Calculations on a neutral Si vacancy in Ge3Si13 (P1, No. 1) (Wyckoff 1a, (x, y, z) = (0.87, 0.62, 0.13), Si-rich chemical potentials) with r2SCAN yield an unrelaxed formation energy E_f of 3.77 eV and a net moment change of 0.0 Bohr magnetons.
With r2SCAN, we obtain for a (100)-oriented surface of titanium oxysulfate (Pnma, No. 62) (top layer O, then S, from the bulk band edges) an E_vac − E_CBM of 6.33 eV.
With r2SCAN, we obtain for the (001) surface of RhAu2Zn3 (P4/mmm) (ending in Au over Zn and Au) a vacuum work function of 4.77 eV.
Calculations on a (101)-oriented surface of δ-germanium disulfide (top layer S, then S and Ge) with r2SCAN+rVV10 yield a computed surface electronic gap of 1.81 eV.
With r2SCAN, we obtain for a (110)-oriented surface of NbNi4Rh (F-43m, No. 216) (top layer half a plane of Ni, then NbNi2Rh) an outward displacement of the outermost Ni atoms relative to the slab centre of -0.12 Å.
With HSE06, we obtain for the (010) surface of SrLaGaS4 (P21/m) (ending in S over SrLaGaS2, from the bulk band edges) an ionization energy of 6.31 eV.
Calculations on interstitial S in Cu3AsS4 (I-42m) (in the growth that favours it most) with r2SCAN with HSE06 band edges (remark: further charges may be stable) yield an E_f(q = 0, E_F = E_VBM) of 2.19 eV and an E_f(q = -2, E_F = E_VBM) of 4.37 eV.
With r2SCAN with HSE06 band edges, we obtain for an Al vacancy in rock-salt aluminum nitride (remark: further charges may be stable) a (2-/3-) thermodynamic transition level above the valence band edge of 1.12 eV and a (2-/3-) thermodynamic transition level below the conduction band edge of 4.93 eV.
With r2SCAN+rVV10 with HSE06 band edges, we obtain for As on Ge's site in Ge2TeSe (R3m) (site 3a at 0 0 0.17) an acceptor ionization energy (0/-) of 0.01 eV and a (0/-) thermodynamic transition level below the conduction band edge of 0.44 eV.
Calculations on the (100) surface of Cs2NaYCl6 (Fm-3m) (ending in half a plane of Cs2Cl2 over NaYCl4, from the bulk band edges) with r2SCAN+rVV10 yield an ionization energy of 6.47 eV.
Calculations on NiIr2F9 (P321) with r2SCAN+U yield a Ni magnetic moment of 1.75 Bohr magnetons and an Ir magnetic moment of -0.25 Bohr magnetons.
With r2SCAN with HSE06 band edges, we obtain for substitutional Cl on the O site in wolframite-type magnesium molybdate (P2/c, No. 13) (Wyckoff position 4g (0.28, 0.39, 0.06), chemical potential limit giving the lowest defect formation energy) (remark: further charges may be stable) a defect formation enthalpy with the Fermi energy at midgap of 0.65 eV.
With HSE06, we obtain for an Ag vacancy in AgGaSiSe4 (I-4, No. 82) a (+/0) thermodynamic transition level above the valence band edge of 0.06 eV, a donor ionization energy (+/0) of 2.58 eV, an acceptor ionization energy (0/-) of 0.14 eV and a (0/-) thermodynamic transition level below the conduction band edge of 2.50 eV.
With HSE06, we obtain for Sc on Hf's site in CuScHfSe4 (Imma) an acceptor ionization energy (0/-) of 0.00 eV and a (0/-) thermodynamic transition level below the conduction band edge of 0.59 eV.
Calculations on a (10-10)-oriented surface of AuAlS2 (P63/mmc, No. 194) (top layer AuS2, then 2 Al, from the bulk band edges) with r2SCAN yield an E_vac − E_CBM of 4.49 eV.
Calculations on a (10-10)-oriented surface of Tb3WO6(BO3) (P63, No. 173) (top layer O, then O and O, from the bulk band edges) with HSE06 (remark: 4f levels left out) yield an E_vac − E_CBM of 3.31 eV.